DFT results

Within DFT (r2SCAN), BiLi3S4 (I-42m, #121) is found to have a lowest zone-center optical phonon frequency (negative if imaginary) of 96.94 cm⁻¹.
Within PET-MAD-S 1.6 (machine-learned potential), AlZn2PdBa (Imm2, #44) (at 2 GPa) is found to have a lowest zone-center optical phonon frequency (negative if imaginary) of 48.62 cm⁻¹.
Within SevenNet-0 (machine-learned potential), SnIn2AgSr (I4mm, #107) is found to have a lowest zone-center optical phonon frequency (negative if imaginary) of 34.28 cm⁻¹.
Au2AgTeSe3I (Cm, #8) was studied in PET-OMAD-S (machine-learned potential), where its lowest zone-center optical phonon frequency (negative if imaginary) equals 12.88 cm⁻¹.
Within hybrid DFT (HSE06), Cd3Hg2S4Se (R3m) is found to have a lowest zone-center optical phonon frequency (negative if imaginary) of 23.61 cm⁻¹.
super-Cmcm indium(III) antimonide (+2.4% uniaxial strain along [001]) was studied in MACE-MPA-0 (machine-learned potential) (remark: doubtful: it relaxed to a cell whose proportions differ from the given one's by over 8%), where its lowest zone-center optical phonon frequency (negative if imaginary) equals 13.26 cm⁻¹.
Within DFT (r2SCAN), aluminium sulphide (Al2S3) (C2/m, #12) is found to have a lowest zone-center optical phonon frequency (negative if imaginary) of 85.36 cm⁻¹, an isotropic average of the lattice thermal conductivity tensor at room temperature of 9.475 W/mK and a mean κ_lat of the monoisotopic crystal at room temperature of 9.526 W/mK.
NiRu2W (P4/mmm, #123) (+2% uniaxial strain along [001]) was studied in DFT (r2SCAN) (remark: doubtful: differences from other cells or methods may come from unequal k-meshes, smearings or other settings), where its lowest zone-center optical phonon frequency (negative if imaginary) equals 107.2 cm⁻¹.